{"formula": "dicobalt hexacarbonyl tert-butylacetylene adsorbed on α-cristobalite SiO2(101) with 4.9 single silanols per nm²", "case": "adsorbed as the whole molecule, 0.61 per square nanometre", "xc": "r2SCAN+rVV10", "net Bader charge of the adsorbate [e]": 0.00, "E_vac(after adsorption) − E_vac(before adsorption) [eV]": -0.05}
{"formula": "adsorbed CCHCHCHCHCC on Ru(10-15)", "xc": "rev-vdW-DF2", "net Bader charge of the adsorbate [e]": -1.34, "Δφ on adsorption at 1.35 nm² per adsorbate [eV]": -0.36, "maximum harmonic vibrational wavenumber of the adsorbate [1/cm]": 3079}
{"formula": "MoO2(acac)2 adsorbed on Mo(110) precovered with 9.1 H per nm²", "case": "1.75 nm² cell, acac: acetylacetonate", "xc": "rev-vdW-DF2", "net Bader charge of the adsorbate [e]": -2.24, "change in work function due to adsorption [eV]": -0.88, "maximum harmonic vibrational wavenumber of the adsorbate [1/cm]": 3114}
{"formula": "H2 adsorbed on the Rh(111) surface precovered with 7.9 × 10^14 H atoms/cm²", "case": "1.01 nm² of surface per periodic cell", "xc": "rev-vdW-DF2", "net Bader charge of the adsorbate [e]": 0.03, "change in work function due to adsorption [eV]": -0.20, "maximum harmonic vibrational wavenumber of the adsorbate [1/cm]": 2383}